Task: estimate the r²SCAN result for Y2TaNbO8 [P-1, No. 2].
Answer: volume 12.3 Å³/atom

Q: What does HSE06 give for In3AsSb2 [Cm, No. 8] (ε_[010] = +1.6%, uniaxial)?
A: The theoretical VBM–CBM gap is 0.00 eV.

Q: What does HSE06+BSE give for NaTaF6 [R-3m]?
A: The median optical transition energy E_med is 11.29 eV.

Task: estimate the PBEsol result for PbZn3Se3Te [Pmm2, No. 25].
Answer: hole conductivity effective mass (directional harmonic mean) 0.744 m₀

Q: What does PBEsol give for Ti2MnPt2CuMg2 [P-4m2]?
A: The C33 is 212.4 GPa, the C44 is 89.93 GPa, the ν (Hill average) is 0.300, the longitudinal wave speed cL in a polycrystal is 5.182 km/s, the polycrystalline transverse sound velocity is 2.768 km/s and the elastic-constant Debye temperature TD is 378.4 K.

Task: estimate the r²SCAN result for a two-dimensional structure of CuCl2 (uniaxially strained in-plane by +2.4%, normal to a shortest lattice vector).
Answer: lateral strain ε_lat (in-plane) -0.186 %

Q: What does rev-vdW-DF2 give for ordered PtS1.6Se0.4 [P-3m1, No. 164] (ε_[1-100] = +1%, uniaxial)?
A: The theoretical VBM–CBM gap is 0.00 eV.

Task: estimate the rVV10 result for C10H10I2N2Pd [C2/m, No. 12] (remark: doubtful: the cell isn't fully relaxed).
Answer: hole conductivity effective mass (directional harmonic mean) 2.050 m₀

Task: estimate the HSE06 result for InHBr2 [I4/mcm].
Answer: volume 28.7 Å³/atom

Q: What does PBEsol give for MnNi2Ga3 [P4/mmm, No. 123] (remark: not the ground state)?
A: The net magnetization is 0.00 μB/atom.

Task: estimate the rVV10 result for C6H11NO2 [Pna21, No. 33] (at 4 GPa).
Answer: volume 6.9 Å³/atom

Q: What does SG4 give for MgB2GeN4 [I-42m]?
A: The elastic-constant Debye temperature TD is 939.9 K.